DFT results

compound  space group  case  functional  remark  result
AsTe2  C2/m  -  PET-OMat-S (machine-learned potential)  -  E<sub>f</sub> 0.0 eV/atom
ZrRu<sub>2</sub>Si<sub>2</sub>  No. 139  same cell size and shape as ZrNi<sub>2</sub>Si<sub>2</sub>  LAK  -  calculated energy gap 0.0 eV
Al<sub>3</sub>PAs<sub>2</sub>  No. 156  at 6 gigapascals  r2SCAN meta-GGA  -  a-axis length 3.880 Å; unit-cell edge length c 9.507 Å; theoretical density 3.507 g/cm³; average nearest-neighbor distance 2.361 Å; minimum distance from P to its nearest neighbors 2.324 Å; d<sub>max</sub> from P to its first coordination shell 2.354 Å
Tl2MnSnSe4  I-42m  -  r²SCAN+rVV10  doubtful: the result may have an error that comes from the set-up or the analysis  highest spin magnetic moment among all atomic sites 4.457 μB
Cs<sub>2</sub>PuBr<sub>3</sub>Cl<sub>3</sub>  No. 1  -  TM  -  highest spin magnetic moment among all atomic sites 4.331 μB
NbVMn<sub>2</sub>  No. 65  -  HSE06 hybrid DFT  -  calculated energy gap 0.0 eV
PtAu<sub>2</sub>Al  No. 119  -  MACE-MPA-0 (machine-learned potential)  -  E<sub>f</sub> -0.4 eV/atom
Heusler MnCo<sub>2</sub>Sn  -  uniaxial [110] strain of -3%  PBEsol+DMFT  -  largest long-lived d-shell local moment in the paramagnetic state 3.522 μB; maximum short-time (τ = 0) d-shell moment 3.678 μB